Calculated properties

[DFT (PBEsol)] GaAlO₃ (space group Cm, no. 8), (001)-plane biaxial strain: +1%: electron effective mass = 0.31 m_e
[r²SCAN+rVV10] LiZnP (space group F-43m): electron effective mass = 0.31 m_e
[DFT (PBE)] In4BAl3N8 (space group Cm): electron effective mass = 0.15 m_e
[DFT (PBEsol)] Zn₂SO (space group Cm, no. 8), sheared by +3% between the [001] and [100] axes: electron effective mass = 0.16 m_e
[AM05] Pb2AlSbO6 (space group P4/mmm): electron effective mass = 0.33 m_e
[PBE+D3(BJ)] Mg₂CdCaSe₄ (space group Cm, no. 8), (001)-plane biaxial strain: +3%: electron effective mass = 0.19 m_e
[DFT (r2SCAN)] Ta₂O₅ (space group Pmmn, no. 59), under uniaxial strain of -2.25% in the [010] direction, other dimensions fixed: electron effective mass = 0.49 m_e
[DFT (LDA)] ordered CdS₀.₆Se₀.₂Te₀.₂ (space group Imm2, no. 44): electron effective mass = 0.06 m_e
[DFT (r2SCAN)] Y₂GeSiO₇ (space group Cm, no. 8): electron effective mass = 0.48 m_e
[r²SCAN+D3(BJ)-ATM] Cs₄BiTaCl₁₂ (space group R-3m, no. 166), (0001)-plane biaxial strain: -0.5% (remark: doubtful: the result may have an error that comes from the set-up or the analysis): electron effective mass = 3.80 m_e
[DFT (LDA)] Al₃AsSb₂ (space group Imm2, no. 44): electron effective mass = 0.36 m_e
[DFT (PBEsol)] LiNbO₃ (space group C2/m, no. 12), uniaxially strained by -0.8% along [100]: electron effective mass = 1.33 m_e